DFT results

Q: What does DFT (r2SCAN) give for Co<sub>3</sub>Ni (10-10) (P6<sub>3</sub>/mmc)?
A: The workfunction is 4.76 eV.

Task: estimate the DFT (r2SCAN) result for the (201) surface of L10 PdAu (P4/mmm).
Answer: workfunction 5.17 eV